First-principles data

Diffusion of interstitial Cl in Pd₂Si (P-62m) (fastest direction, weakly anisotropic, Cl kicking out Pd, p_Cl₂ = 1 bar, dilute-solution limit without compound formation) was studied in r²SCAN+rVV10 + harmonic transition-state theory on rescaled r²SCAN geometries and vibrations (remark: not checked against measurements; the whole cell distorts at a saddle, so it may depend much on the cell's size; the small cell strains the saddle, raising its energy; the barrier within one plane is at rougher settings; one hop wasn't confirmed by a DFT saddle, so a barrier may be higher; a lower path may have been missed), where its log10 of the permeability in atoms/(m s) (100 °C) equals -41.5, its log10 of the permeability in atoms/(m s) (400 °C) equals -15.0 and its log10 of the permeability in atoms/(m s) (800 °C) equals -2.5.